First-principles data

α-cristobalite SiO2(101) surface with 4.9 single silanol groups/nm², reaction O-Sn(iPr)(NMe2)2* + H2O → O-Sn(iPr)(NMe2)(OH)* + HNMe2 (co-reactant's ligand exchange; following O-H* + Sn(iPr)(NMe2)3 → O-Sn(iPr)(NMe2)2* + HNMe2; the grafted Sn is bonded to one O of the surface), 1.63 nm² supercell
functional: HSE06-D3(BJ)//r2SCAN+rVV10 with a ωB97M-V cluster correction
remark: r2SCAN+rVV10 missed its lab check on barriers
forward barrier from the adsorbed state: 0.23 eV
E(TS) − E(separated reactants): -0.43 eV
back-reaction barrier from the surface-bound products: 0.27 eV
overall ΔE‡ including the desorption step (greatest rise from any state to any that follows it): 0.58 eV

Ge(111), with one H on each top Ge atom, etch step (*Ge)SiCl3 + HF(g) + H2O(g) → *GeH + H2O(g) + SiCl3F(g) (HF breaking the last Si-Ge back bond, with H2O as the proton's relay), 1.25 nm² cell
functional: RPBE//r2SCAN+rVV10
remark: r2SCAN+rVV10 missed its lab check on barriers
forward barrier from the adsorbed state: 1.70 eV
ΔE‡ measured from the separated reactants: 1.45 eV
energy barrier for the back reaction from the adsorbed product complex: 2.50 eV